Within HSEsol, NiGeO3 (R-3) is found to have a single-crystal elastic constant C44 of 102.3 GPa, a largest local spin magnetic moment μ_spin of 1.730 μB, a Voigt-Reuss-Hill Poisson ratio ν_VRH of 0.291, a polycrystalline P-wave velocity of 7.753 km s⁻¹, a transverse acoustic velocity vT in polycrystalline form of 4.210 km s⁻¹ and an elastic Debye temperature θD of 664.2 K.

Within PET-MAD-S 1.6 (machine-learned potential), Zr4AlAsN2 (P-6m2) is found to have a single-crystal elastic constant C44 of 128.8 GPa, a Voigt-Reuss-Hill Poisson ratio ν_VRH of 0.220, a polycrystalline P-wave velocity of 6.586 km s⁻¹, a transverse acoustic velocity vT in polycrystalline form of 3.946 km s⁻¹ and an elastic Debye temperature θD of 514.1 K.

Pt3Ni2Cu (P4/mmm) was studied in r2SCAN meta-GGA (remark: doubtful), where its single-crystal elastic constant C44 equals 119.7 GPa, its Voigt-Reuss-Hill Poisson ratio ν_VRH equals 0.325, its polycrystalline P-wave velocity equals 4.638 km s⁻¹, its transverse acoustic velocity vT in polycrystalline form equals 2.361 km s⁻¹ and its elastic Debye temperature θD equals 332.9 K.

Within MACE-MPA-0 (machine-learned potential), Sc8Zr2LiZn (I4/mmm) is found to have a single-crystal elastic constant C44 of 46.36 GPa, a Voigt-Reuss-Hill Poisson ratio ν_VRH of 0.237, a polycrystalline P-wave velocity of 4.979 km s⁻¹, a transverse acoustic velocity vT in polycrystalline form of 2.924 km s⁻¹ and an elastic Debye temperature θD of 341.2 K.

Within PET-MAD-S 1.6 (machine-learned potential), ordered CdS0.2Se0.8 (I-4m2) is found to have a single-crystal elastic constant C44 of 22.27 GPa, a Voigt-Reuss-Hill Poisson ratio ν_VRH of 0.362, a polycrystalline P-wave velocity of 3.630 km s⁻¹, a transverse acoustic velocity vT in polycrystalline form of 1.689 km s⁻¹ and an elastic Debye temperature θD of 186.3 K.

BaPtSn2Si (I4mm) was studied in SevenNet-0 (machine-learned potential), where its single-crystal elastic constant C44 equals 19.78 GPa, its max. Γ phonon freq. (computed cell) equals 322.3 cm-1, its mixing energy relative to BaPtSn3 and BaPtSi3 in the I4mm structure equals 5.455 meV per atom, its Voigt-Reuss-Hill Poisson ratio ν_VRH equals 0.395, its polycrystalline P-wave velocity equals 3.501 km s⁻¹ and its transverse acoustic velocity vT in polycrystalline form equals 1.456 km s⁻¹.

Within MACE-MPA-0 (machine-learned potential), Ta2Ti3Ni (R-3m) is found to have a single-crystal elastic constant C44 of 53.74 GPa, a Voigt-Reuss-Hill Poisson ratio ν_VRH of 0.324, a polycrystalline P-wave velocity of 4.612 km s⁻¹, a transverse acoustic velocity vT in polycrystalline form of 2.355 km s⁻¹ and an elastic Debye temperature θD of 311.9 K.

ScNiCuAl (F-43m) was studied in DFT (PBEsol), where its single-crystal elastic constant C44 equals 66.39 GPa, its Voigt-Reuss-Hill Poisson ratio ν_VRH equals 0.320, its polycrystalline P-wave velocity equals 5.916 km s⁻¹, its transverse acoustic velocity vT in polycrystalline form equals 3.047 km s⁻¹ and its elastic Debye temperature θD equals 422.5 K.

MoPtZn (P4mm) was studied in PET-OMAD-S (machine-learned potential), where its single-crystal elastic constant C44 equals 96.88 GPa, its Voigt-Reuss-Hill Poisson ratio ν_VRH equals 0.300, its polycrystalline P-wave velocity equals 4.722 km s⁻¹, its transverse acoustic velocity vT in polycrystalline form equals 2.523 km s⁻¹ and its elastic Debye temperature θD equals 344.2 K.

Within vdW-DF3-opt2, Ca2AuP (Fm-3m) is found to have a single-crystal elastic constant C44 of 25.02 GPa, a Voigt-Reuss-Hill Poisson ratio ν_VRH of 0.259, a polycrystalline P-wave velocity of 4.282 km s⁻¹, a transverse acoustic velocity vT in polycrystalline form of 2.441 km s⁻¹ and an elastic Debye temperature θD of 287.5 K.

Pb3Sn3S2Se4 (P-3m1) was studied in DFT (PBEsol), where its single-crystal elastic constant C44 equals 50.10 GPa, its Voigt-Reuss-Hill Poisson ratio ν_VRH equals 0.265, its polycrystalline P-wave velocity equals 3.725 km s⁻¹, its transverse acoustic velocity vT in polycrystalline form equals 2.107 km s⁻¹ and its elastic Debye temperature θD equals 234.3 K.

Al3BAs3Sb (P3m1) was studied in DFT (PBEsol), where its single-crystal elastic constant C44 equals 30.98 GPa, its Voigt-Reuss-Hill Poisson ratio ν_VRH equals 0.297, its Vickers hardness (empirical model) equals 4.979 GPa, its polycrystalline P-wave velocity equals 5.244 km s⁻¹, its transverse acoustic velocity vT in polycrystalline form equals 2.818 km s⁻¹ and its elastic Debye temperature θD equals 334.8 K.